Calculated properties

With r²SCAN, we obtain for CaPtSn (P6̄2m) a unscreened plasma energy of free electrons of 3.79 eV, a least unscreened plasma energy over polarisations of 3.35 eV, a lowest plasmon of 13.02 eV, a plasmonic quality −ε1/ε2 at 633 nm of 0.08, a sunlight absorbed by an opaque piece of 44 % and a daylight through a 10 nm film of 30 %.